In4AlAs2Sb3 (Cm), neutral Al interstitial, 30-atom cell by DFT (PBEsol) → maximum atomic displacement in the host lattice 1.375 Å
(110) c-BN surface, film thickness 14.0 Å by non-SCC DFTB+LJ (tight binding) → surface energy 1.73 J/m2
(100) ordered W₀.₅Mo₀.₅N surface (Imm2), film thickness 5.7 Å by DFT (PBEsol) → surface energy 2.16 J/m2
(100) perovskite LaLuO₃ surface, film thickness 8.8 Å by DFT-LDA → surface energy 1.31 J/m2
(11-20) CuGaSTe surface (R3m), film thickness 6.0 Å by AM05 → calculated E_g^dir 0.378 eV
(010) Bi₃SbSe₃Te₃ surface (Cm), film thickness 4.2 Å by DFT (PBEsol) → surface energy 0.30 J/m2
(11-20) ordered In₀.₅Al₀.₅Sb surface (R3m), film thickness 4.5 Å by DFT (PBE) → calculated band gap 1.21 eV
ScHf3 (P63/mmc) by PET-OMAD-S (machine-learned potential) → average volume per atom 21.8 Å3/atom
(100) ordered Mg₀.₂Cd₀.₈S₀.₈Te₀.₂ surface (I-4m2), film thickness 8.6 Å by DFT (PBE) → surface energy 0.31 J/m2
Ga4AlSb5 (Cm), Se substituting for Sb (site 3 of 5), 1 in 15 by PET-MAD-S 1.6 (machine-learned potential) → ΔE_sub -0.15 eV
HfZrS3Te (Cm) by r2SCAN+D3(BJ) → formation energy -1.66 eV per atom
IrCoAl2, (110) film, about 8 Å thick, with Ag for the outermost Al by DFT-LDA → density of electronic states g(E) within roughly 0.2 eV on either side of the Fermi level 1.082 states/eV per atom, spin polarization near the Fermi level -36.77 %, maximum local spin moment 1.217 Bohr magnetons
Cd2Zn3S5 (R3m), (11-20) surface, 7.8 Å film by AM05 → E_vac − E_CBM 3.75 eV
MoS₂Se₂Ta (P-6m2), As on the S site, substituted fraction x = 1/8 by DFT (PBE) → density of electronic states g(E) within roughly 0.4 eV on either side of the Fermi level 0.450 states/eV per atom
(110) Al₂CHf₆N surface (C2/m), film thickness 12.7 Å by DFT (PBE) (remark: doubtful: it includes the strain energy of another functional's geometry) → surface energy 2.29 J/m2
Ge2BiSbTe4Se (Cm) by DFT (PBEsol) → average volume per atom 29.7 Å3/atom
tantalum vanadium nitride (TaV₂N₃) (P-6m2), O on the N site (next to 6 V), O doping level: 16.7% by rSCAN → density of electronic states g(E) within roughly 0.4 eV on either side of the Fermi level 0.252 states/eV per atom
ZnGa2S4 (I-42m), (101) surface, 4.7 Å film by HSE06@PBE → calculated E_g^dir 3.345 eV
BNa₂O₃Rb (Pmmn) by MACE-MPA-0 (machine-learned potential) → formation energy -2.08 eV per atom
LaLuO₇Si₂ (C2), Al on the Si site, Al doping level: 25% by DFT (PBE) → total magnetic moment per cell 0.949 Bohr magnetons, maximum local spin moment 0.251 Bohr magnetons
Sn4S5Te2Se (Cm) by DFT (PBEsol) → average volume per atom 25.9 Å3/atom
(010) ordered AlP₀.₂As₀.₆Sb₀.₂ surface (Cm), film thickness 8.1 Å by r2SCAN+D3(BJ) (remark: doubtful: it includes the strain energy of another functional's geometry) → surface energy 0.94 J/m2
ordered YOBr₀.₇₅Cl₀.₂₅ (I4mm) by SevenNet-0 (machine-learned potential) → average volume per atom 23.0 Å3/atom
zirconium molybdenum tungsten nitride (ZrMoWN₃) (Cmc2₁) by r2SCAN meta-GGA → average volume per atom 10.8 Å3/atom